Calculated properties

Formula & Symmetry & System & Theory & Result \\
\hline
Al2CuTi & R3m & - & PBEsol & density 4.622 g/cm³; mean distance to the nearest neighbour 2.661 Å; lattice constant a 2.781 Å; lattice constant c 26.61 Å; mean distance from the Ti site to its 12 nearest neighbours 2.772 Å \\
Pb2Si & Fm-3m & - & PBEsol & density 8.616 g/cm³; mean distance to the nearest neighbour 3.025 Å; lattice constant a 6.987 Å; mean distance from the Pb site to its 4 nearest neighbours 3.025 Å \\
Ru3SiO8 & Immm & - & PBEsol & density 6.542 g/cm³; mean distance to the nearest neighbour 1.851 Å; lattice constant a 5.867 Å; lattice constant b 6.271 Å; lattice constant c 6.338 Å; mean distance from Si to its 6 nearest neighbours 1.801 Å \\
NbTi3CN3 & P4mm & - & r2SCAN & density 6.041 g/cm³; mean distance to the nearest neighbour 2.109 Å; lattice constant a 3.049 Å; lattice constant c 8.589 Å; mean distance from the Nb site to its 6 nearest neighbours 2.168 Å \\
B1 ScAs & - & -1% (001) biaxial strain & PBEsol & density 5.114 g/cm³; mean distance to the nearest neighbour 2.678 Å; shortest distance from As to its first shell of neighbours 2.678 Å; longest distance from As to its first shell of neighbours 2.713 Å; strain normal to the (001) plane 0.300 % \\
TiTaWC3 & I4mm & - & PBEsol & density 11.98 g/cm³; mean distance to the nearest neighbour 2.126 Å; lattice constant a 3.082 Å; lattice constant c 13.10 Å; mean distance from the W site to its 6 nearest neighbours 2.179 Å \\
Al2RuCo & P4/mmm & 1:1 superlattice & PBEsol & density 7.225 g/cm³; mean distance to the nearest neighbour 2.505 Å; lattice constant a 2.914 Å; lattice constant c 5.792 Å; mean distance from Ru to its 8 nearest neighbours 2.546 Å; mean distance from Co to its 8 nearest neighbours 2.492 Å \\
TlNaSe2 & R-3m & - & r2SCAN & density 6.298 g/cm³; mean distance to the nearest neighbour 2.901 Å; lattice constant a 4.095 Å; lattice constant c 20.98 Å; mean distance from the Se site to its 6 nearest neighbours 2.943 Å \\